First-principles data

At the ωB97M-V//ωB97X-D3(BJ) level, the gas-phase dissociation Se(vinyl)Cl⁻ → Se(vinyl)⁻ + Cl (remark: not checked against measurements) shows an E_diss at 0 K of 2.16 eV.
According to ωB97M-V//ωB97X-D3(BJ), the gas-phase dissociation SnCl3(NHtBu)⁺ → SnCl3⁺ + NHtBu (remark: not checked against measurements; the ion is at best metastable) has an E_diss at 0 K of 2.94 eV.
According to ωB97M-V//ωB97X-D3(BJ), the Sn(NCO)3 + NCO⁺ product channel in the gas-phase dissociation of Sn(NCO)4⁺ (remark: not checked against measurements) has an E_diss at 0 K of 4.38 eV.
At the ωB97M-V//ωB97X-D3(BJ) level, the gas-phase dissociation InCl2(OPh)⁻ → InCl(OPh) + Cl⁻ (remark: not checked against measurements) shows an E_diss at 0 K of 2.60 eV.
According to ωB97M-V//ωB97X-D3(BJ), the gas-phase dissociation ZrMeCl⁺ → ZrMe + Cl⁺ (remark: not checked against measurements; a ground state's spin is unsure) has an E_diss at 0 K of 11.53 eV.
According to ωB97M-V//ωB97X-D3(BJ), the gas-phase dissociation GeF4(PMe3)⁻ (in loosely held pieces) → GeF3(PMe3) + F⁻ (remark: not checked against measurements) has an E_diss at 0 K of 2.84 eV.
According to ωB97M-V//ωB97X-D3(BJ), the gas-phase dissociation Ru(CO)3(PMe3)⁺ → Ru(CO)3 + PMe3⁺ (remark: not checked against measurements) has an E_diss at 0 K of 3.59 eV.
At the ωB97M-V//ωB97X-D3(BJ) level, cleavage of free MoO2(NH2)⁺ into MoO(NH2) and O with the charge retained on the O fragment (remark: not checked against measurements) shows an E_diss at 0 K of 11.60 eV.
At the ωB97M-V//ωB97X-D3(BJ) level, the gas-phase dissociation SiHMe2⁻ → SiMe2⁻ + H (remark: not checked against measurements) shows an E_diss at 0 K of 3.35 eV.
At the ωB97M-V//ωB97X-D3(BJ) level, the gas-phase dissociation α-terpinene⁺ → C9H13⁺ (SMILES C[CH]C1=CC=C(C)CC1) + CH3 (parent molecule: 1-isopropyl-4-methyl-1,3-cyclohexadiene) (remark: not checked against measurements) shows an E_diss at 0 K of 1.84 eV.
According to ωB97M-V//ωB97X-D3(BJ), the gas-phase dissociation Al(SiH3)Cl2⁺ → AlCl2⁺ + SiH3 (remark: not checked against measurements) has an E_diss at 0 K of 1.27 eV.
According to ωB97M-V//ωB97X-D3(BJ), the gas-phase dissociation Sn(O2CH)2⁻ (rearranged) → Sn(O2CH) + O2CH⁻ (remark: not checked against measurements) has an E_diss at 0 K of 1.77 eV.
At the ωB97M-V//ωB97X-D3(BJ) level, Co(CO)(NO)(OH2)⁺ → Co(NO)(OH2)⁺ + CO (gas phase) (remark: not checked against measurements; spin-contaminated; a ground state's spin is unsure) shows an E_diss at 0 K of 0.88 eV.
At the ωB97M-V//ωB97X-D3(BJ) level, the gas-phase dissociation TiCpF2⁺ → TiF2⁺ + Cp (remark: not checked against measurements) shows an E_diss at 0 K of 4.12 eV.
According to ωB97M-V//ωB97X-D3(BJ), cleavage of free CaCl2⁺ into CaCl and Cl with the charge retained on the Cl fragment (remark: not checked against measurements) has an E_diss at 0 K of 8.29 eV.
At the ωB97M-V//ωB97X-D3(BJ) level, the gas-phase dissociation MgH(iPr)⁺ → Mg(iPr)⁺ + H (remark: not checked against measurements) shows an E_diss at 0 K of 1.68 eV.